| Compound | Symmetry | Case | Functional | Remark | Result |
|---|---|---|---|---|---|
| diamond (Fd-3m) with In on 1.56% of the C sites (2.8×10²¹ cm⁻³) | - | periodic array of neutral dopants, at the undoped r2SCAN lattice, no spin-orbit coupling | r²SCAN | not checked against measurements | magnetic moment per dopant atom 0.98 μ_B; In local moment 0.17 μ_B; magnetic moment on the ligands of In 0.36 μ_B |
| HfO2:Lu (Pca2₁, 6.25% cation-site substitution, 1.56% of O sites vacant for charge balance) | - | (001) film, equibiaxial strain -2%, one SQS realization, cell contents Hf30Lu2O63 | PBEsol | not checked against measurements | a lattice parameter 5.131 Å; b-axis lattice constant 4.928 Å; lattice constant c 5.136 Å |
| bare Pt(111) | - | ordered monolayer of the carboxylic acid C9H18O2 (R-COOH → RCOO* + ½ H2, R = octyl), 4.28 molecules per nm², 2 per cell | r2SCAN+rVV10 on rev-vdW-DF2 geometries | not checked against measurements | ΔE_rxn per molecule (vs uncoated surface + gas, negative if favourable) -0.97 eV; bare-substrate work function 5.84 eV |
| chlorinated m-HfO2(-111) with 9.2 Cl/nm² | - | ligand transfer Cl* + Si(CH3)3(NMe2) → NMe2* + SiCl(CH3)3, which hands NMe2 to a top Hf atom (originally bonded to 4 O and 3 Cl), A = 1.31 nm² per surface cell | rev-vdW-DF2//r2SCAN+rVV10 | r2SCAN+rVV10 missed its lab check on barriers; a far lower form of the product probably exists; a higher saddle may lie on the way; includes the strain of a crowded layer | reverse activation energy from the adsorbed products 1.21 eV |
| amorphous In-Zn oxide (In:Zn = 1:2) | - | O atom (bonded to 2 In and 2 Zn at 2.04 to 2.21 Å), defect-free, quenched sample 4 | HSE06 on r2SCAN geometries | such values missed their lab check; a learned potential made the glass | NQCC C_Q for ¹⁷O 2.01 MHz |
| α-cristobalite SiO2(101) with 4.9 single silanols per nm² | - | gain peak (mostly the umbrella of CH3 bonded to Si) in the infrared difference spectrum (after less before, reacting groups only, field normal to the surface, 20 cm-1 line width) of the step O-H* + SiMe3(OEt) → O-SiMe2(OEt)* + CH4, 1.6 nm² cell | r2SCAN+rVV10 | not checked against measurements; the product may have lower forms | IR intensity gain per cell, expressed as a single line of equal peak height 38 km/mol |
| gallium nitride (GaN) | - | La_{Ga}, charge state +1, 1 unpaired electron, free-carrier scattering neglected, defect concentration 1 × 10²⁰ cm⁻³ | r2SCAN + T-matrix and Boltzmann transport | this method missed its lab check on dopants that give free carriers; leaves out scattering by the defect's spin or reorientation; rough, as its electronic state depends on the k-points; sensitive to a small gap between the defect's levels | average phonon-defect scattering rate at 1 THz due to the mass difference only 0.048 ns⁻¹; average phonon-defect scattering rate at 1.5 THz due to the mass difference only 0.28 ns⁻¹; average phonon-defect scattering rate at 2 THz due to the mass difference only 1.1 ns⁻¹; average phonon-defect scattering rate at 3 THz due to the mass difference only 13 ns⁻¹; average phonon-defect scattering rate at 4 THz due to the mass difference only 73 ns⁻¹; average phonon-defect scattering rate at 6 THz due to the mass difference only 26 ns⁻¹ |
| a-SiOCN containing 11 at.% H (Si40O40N18C10H14 cell) | - | reaction Si-C + HBr → Si-Br + H-C of one molecule with one Si-C bond, attack at the Si of one SiO1C3 unit, 1.84 Å bond taken as typical, leaving C attached to 2 H and 2 Si at 105°, 109° and 114° to this bond | r2SCAN+rVV10 | not checked against measurements; the glass is a bond-switching model | ΔE(free molecule + empty glass → pre-reaction complex) -0.60 eV |
| clean Si(001) (2×1) with two atomic layers of Ge on top | - | neutral Te atom on Si's site, lateral cell area of 2.36 nm² | rev-vdW-DF2//r2SCAN+rVV10 | r2SCAN+rVV10 missed its lab check; includes a rearrangement of the surface; may include the trapping of the dopant's carrier | segregation energy from layer 9 to layer 3 (beneath a dimer row), negative if favorable -1.29 eV |
| amorphous multicomponent oxide with In, Ga and Zn cations in a mole ratio of 2:3:1 | - | O atom (bonded to 2 In and 1 Zn; 2.43 Å from the defect) at an O vacancy holding two H (charge +2; as one H on metal and a hydroxyl; the missing O was bonded to 2 In and 1 Ga; nearest metals Ga at 1.8 Å, In at 2.1 Å, In at 2.5 Å, Ga at 2.9 Å and Zn at 3.1 Å) | LAK on r2SCAN geometries | such values missed their lab check; a learned potential made the glass | NQCC C_Q for ¹⁷O 5.06 MHz |
| amorphous multicomponent oxide with In, Ga and Zn cations in a mole ratio of 2:1:2 | - | In atom (bonded to 6 O; 2.65 Å from the defect) at interstitial H (charge -1; as a hydroxyl; nearest metals In at 2.6 Å, Zn at 2.6 Å, Zn at 2.6 Å, In at 2.7 Å and In at 2.8 Å) | HSE06 on r2SCAN geometries | such values missed their lab check, which had only other elements; a learned potential made the glass; it may ionize in a larger cell; metals trap two of the electrons, and in HSE06 such forms are almost never as stable as charge +1 | nuclear quadrupole interaction constant C_Q(¹¹⁵In) 244 MHz |
| ordered GeSe0.75S0.25 | #2 | N_{Se}, atomically ordered alloy, substitution at the 2i Wyckoff site, 3 neighbouring Ge atoms, average site–Ge distance 2.56 Å | DD-RSH-CAM | this charge state isn't settled | nearest-neighbour N–Ge distance, charge state +1 1.91 Å; off-center displacement of N (charge state +1) 0.61 Å |